Simulation summary

In3GaP4 (space group P-43m, #215), neutral In on the P site, 32-atom supercell, elemental reference states / PET-OMat-S (machine-learned potential) / defect formation enthalpy ΔHf 2.43 eV
In2PSb (space group P3m1, #156), neutral Sb on the P site, 36-atom supercell, elemental reference states / DFT (PBE) / defect formation enthalpy ΔHf 0.08 eV
LiBeAs (space group P4/nmm, #129), neutral Li vacancy, 48-atom supercell, elemental reference states / DFT (PBE) / defect formation enthalpy ΔHf 1.38 eV
GaAlPSb (space group R3m, #160), neutral Al on the P site, 28-atom supercell, elemental reference states / DFT (PBE) (remark: doubtful: it includes the strain energy of another functional's geometry) / defect formation enthalpy ΔHf 2.23 eV
TiWAl6 (space group C2/m, #12), neutral W on the Al site (next to 8 Al, 1 Ti and 3 W), 24-atom supercell, elemental reference states / SCAN (remark: doubtful: it includes the strain energy of another functional's geometry) / defect formation enthalpy ΔHf 2.18 eV
6H-zinc monosulfide, neutral interstitial Zn, supercell of 36 atoms, under zinc-rich conditions / PET-MAD-S 1.6 (machine-learned potential) / defect formation enthalpy ΔHf 2.92 eV
HfSn3S8 (space group Cm, #8), neutral S vacancy (site 8 of 8), 24-atom supercell, elemental reference states / r²SCAN+D3(BJ) / defect formation enthalpy ΔHf 2.10 eV
B1 yttrium monoantimonide, neutral Sb vacancy, supercell of 32 atoms, under yttrium-rich conditions / LAK (remark: doubtful: it includes the strain energy of another functional's geometry) / defect formation enthalpy ΔHf 0.47 eV
Li4GeSiS6 (space group Cm, #8), neutral Li vacancy (site 1 of 2), 36-atom supercell, elemental reference states / PET-OMat-S (machine-learned potential) / defect formation enthalpy ΔHf 3.26 eV
InGa3Al2N6 (space group P3m1, #156), neutral Al vacancy (site 1 of 2), 36-atom supercell, elemental reference states / DFT (PBEsol) (remark: doubtful) / defect formation enthalpy ΔHf 9.04 eV
indium monophosphide, neutral P on the In site, supercell of 32 atoms, under indium-rich conditions / AM05 (remark: doubtful: it includes the strain energy of another functional's geometry) / defect formation enthalpy ΔHf 2.74 eV
HfZrO4 (space group P-4m2), neutral Zr vacancy, 24-atom cell, from the pure elements / DFT (PBE) (remark: doubtful: it includes the strain energy of another functional's geometry) / defect formation enthalpy ΔHf 15.77 eV
In4AlAsP4 (space group Cm), neutral Al-on-In antisite (site 3 of 4), 30-atom cell, from the pure elements / SevenNet-l3i5 (machine-learned potential) / defect formation enthalpy ΔHf -0.84 eV
Al4N3P (space group P-43m, #215), neutral interstitial Ar, 64-atom supercell, elemental reference states / DFT (r2SCAN) (remark: doubtful: the cells may differ in a second way, such as a distortion that only some of them made, so their differences needn't come from the stated change) / defect formation enthalpy ΔHf 0.09 eV
In2GaN3 (space group Imm2, #44), neutral Ga vacancy, 30-atom supercell, elemental reference states / DFT (LDA) (remark: doubtful: it includes the strain energy of another functional's geometry) / defect formation enthalpy ΔHf 7.83 eV
Si2CGe (space group P-4m2, #115), neutral Ge vacancy, 32-atom supercell, elemental reference states / PET-OMat-S (machine-learned potential) / defect formation enthalpy ΔHf -1.20 eV
HfMo2 (space group Fd-3m, #227), neutral interstitial C, supercell of 24 atoms, under hafnium-rich conditions / DFT (PBE) (remark: doubtful: it includes the strain energy of another functional's geometry) / defect formation enthalpy ΔHf 1.61 eV
WMo3S6Se2 (space group Cm, #8), neutral S vacancy (site 3 of 6), 24-atom supercell, elemental reference states / PBE+D3(BJ) / defect formation enthalpy ΔHf 3.36 eV
InGaPAs (space group R3m, #160), neutral Ga vacancy, 28-atom supercell, elemental reference states / RPBE (remark: doubtful: it includes the strain energy of another functional's geometry) / defect formation enthalpy ΔHf 1.72 eV
ScAlN2 (space group C2/m), neutral Sc vacancy, 32-atom cell, from the pure elements / DFT (PBEsol) / defect formation enthalpy ΔHf 8.99 eV
Na2CaOF2 (space group P4/mmm, #123), neutral Ca vacancy, 24-atom supercell, elemental reference states / MACE-MPA-0 (machine-learned potential) / defect formation enthalpy ΔHf 8.32 eV
boron nitride (space group I-4m2, #119), neutral B on the N site, 32-atom supercell at -2% equibiaxial strain parallel to (001), N-rich growth conditions / PET-OMat-S (machine-learned potential) / defect formation enthalpy ΔHf 10.48 eV
ZnFe2O4 (space group I41/amd), neutral Fe-on-Zn antisite, 28-atom cell, from the pure elements / DFT (PBE) / defect formation enthalpy ΔHf 0.26 eV
Sn3GeO8 (space group P2/m), neutral O vacancy (site 2 of 4), 24-atom cell, from the pure elements / DFT (PBE) / defect formation enthalpy ΔHf 3.86 eV